Computed values

At the HSE06 level, rhombohedral DySbTe3 [R3m, #160] (remark: 4f levels left out) shows a calculated bandgap energy of 0.98 eV.

At the DD-RSH-CAM level, orthorhombic BiS3Sm [Pnma, #62] (remark: 4f levels left out) shows a calculated bandgap energy of 2.38 eV.